Computed values

bare Al(111) surface, surface Al atom (bonded to 8 Al, and to Ru of the adsorbate; 0.2 Å above the adsorbate-free surface's top heavy atom) beside the adsorbed product of the step RuCp2 → Ru(C5H5)* + C5H5*, adsorbate coverage of 0.91 per nm²
functional: r²SCAN+rVV10
remark: the product may have lower forms
minimum Al–Al bond length: 2.76 Å
longest Al–Al bond: 2.98 Å
length of the Al-Ru bond to the adsorbed species: 2.66 Å